crystal  system  functional  remark  result
bare Si0.5Ge0.5(100), with buckled dimers (p(2×2))  surface Si atom (bonded to 2 Si and Ge, and to Cl and Ti of the adsorbate; 0.7 Å below the adsorbate-free surface's top heavy atom) beside reacted TiCl4 (split into Cl3Ti (on Ge and Si) and Cl (on Si)), coverage 0.82 per nm²  r2SCAN+rVV10  one random arrangement of the alloy; other products may be lower  shortest bond length Si-Si 2.33 Å; longest bond length Si-Si 2.36 Å; bond length Si-Ge 2.49 Å; bond length Si-Cl (to the adsorbate) 2.21 Å; bond length Si-Ti (to the adsorbate) 3.07 Å
single Sb adatom on clean Si(100)-p(2×2) with buckled dimers  -  DFT (PBEsol)  not checked against measurements; the adatom is metastable, as it's lower once it enters or rearranges the surface  adsorption energy from the free atom (negative if bound) -3.276 eV